Simulation summary

At the r²SCAN on r²SCAN+rVV10 geometries level, a freestanding (001)-oriented monoclinic Hf0.5Zr0.5O2 (P21/c) thin film with a thickness of 6 cation layers (layer-ordered Hf/Zr, (2×1) surface cell, no adsorbates, 2 Dy on Hf sites with 1 O vacancy per 53 Å² cell, dopants in the middle layers) (remark: not checked against measurements; its sign can depend on which middle layer the dopants took) shows a vacuum-level step of the doped film minus that of the undoped film (each as the originally higher-level face minus the other) of -0.63 eV.
At the LDA on r²SCAN+rVV10 geometries level, a freestanding (-111)-oriented monoclinic HfO2 (P21/c) thin film with a thickness of 6 cation layers (with 2 H2O taken up on each face, doped with 2 N for O and 1 O vacancy per 44 Å² cell, dopants in the outermost cation layer) (remark: not checked against measurements; sensitive to the arrangement of H) shows a vacuum-level step change ΔΔE_vac (doped minus undoped, dopant side minus opposite side) of -0.79 eV.
According to r²SCAN+rVV10, a free-standing (111) slab of polar orthorhombic (Pca21) HfO2 with 6 cation layers (polar axis c, with 1 × (OH⁻ added on the positive face and H⁺ added on the negative face), doped with 1 Ti for Hf per 45 Å² cell, dopants in the outermost cation layer at the polarization's negative face) (remark: not checked against measurements; sensitive to the arrangement of H) has an E_vac offset change vs. undoped film (P+ face minus P− face) of -0.11 eV.
At the r²SCAN+rVV10 level, a freestanding HfO2 membrane with (101) faces and 6 cation layers, derived from the tetragonal P42/nmc polymorph (indexed on a 3.6 × 3.6 × 5.2 Å cell, with 2 H2O taken up on each face, doped with 1 Si for Hf per 45 Å² cell, dopants in the middle layers) (remark: not checked against measurements; sensitive to the arrangement of H; its sign can depend on which middle layer the dopants took) shows a vacuum-level step of the doped film minus that of the undoped film (each as the originally higher-level face minus the other) of -0.16 eV.
According to r²SCAN on r²SCAN+rVV10 geometries, a free-standing (001) slab of polar orthorhombic (Pca21) ZrO2 with 6 cation layers (polar c axis, 1×2 cell, 2 OH⁻ on the P+ face and 2 H⁺ on the P− face, 2 Gd_Zr + 1 V_O per 53 Å² cell, Gd in the outermost cation layer of the P+ face) (remark: not checked against measurements; includes a lasting rearrangement of the host; sensitive to the arrangement of H) has an E_vac offset change vs. undoped film (P+ face minus P− face) of 0.10 eV.
According to r²SCAN on r²SCAN+rVV10 geometries, a free-standing (0001) film of 7 cation layers cut from wurtzite (P63mc) AlN (2×2 cell, with 3 × (OH⁻ added on the positive face and H⁺ added on the negative face), doped with 1 La for Al per 33 Å² cell, dopants in the middle layers) (remark: not checked against measurements; sensitive to the arrangement of H; its sign can depend on which middle layer the dopants took) has an E_vac offset change vs. undoped film (P+ face minus P− face) of -0.24 eV.
According to r²SCAN+rVV10, a free-standing (001) slab of polar orthorhombic (Pca21) Hf0.5Zr0.5O2 with 6 cation layers (polar axis c, Hf and Zr in alternate planes, 1×2 cell, with 2 × (OH⁻ added on the positive face and H⁺ added on the negative face), doped with 1 La for Hf and 1 F for O per 53 Å² cell, dopants in the outermost cation layer at the polarization's negative face) (remark: not checked against measurements; sensitive to the arrangement of H) has an E_vac offset change vs. undoped film (P+ face minus P− face) of 0.02 eV.
According to r²SCAN+rVV10, a free-standing (001) slab of polar orthorhombic (Pca21) ZrO2 with 6 cation layers (polar axis: c, cell: 1x2 (53 Å²), adsorbates per cell: 2 each of OH⁻ (positive face) and H⁺ (negative face), dopants per cell: 1 Mg on Zr sites (middle layers), O vacancies per cell: 1) (remark: not checked against measurements; the doped film is only metastable; includes a rearrangement of a face; sensitive to the arrangement of H; its sign can depend on which middle layer the dopants took) has an E_vac offset change vs. undoped film (P+ face minus P− face) of -1.38 eV.